Computed values

Compound & Case & Method & Remark & Result \\
\hline
the gas-phase reaction Zn(C2H5)(acac) → Zn(C2H5)(CH3) + CH3C(O)CHCO & acac: acetylacetonate & PBE0-D3(BJ) & the same calculation in ωB97M-V missed its lab check on main-group barriers; a bond opens before this saddle, over an unknown barrier & ΔH‡_298 (single step) 242.5 kJ mol⁻¹; transition-state entropy relative to reactants at 298 K and 1 bar, one step 9 J/(mol K) \\
scission of surface-bound AlH(CH₃)₂ into surface-bound AlH(CH₃) and CH₃ on the Al/Sc termination of Al₃Sc(111) & - & rev-vdW-DF2 & this method missed its lab check & Ea from the adsorbed reactant 0.45 eV; ETS − E(gas-phase reactant) -1.17 eV \\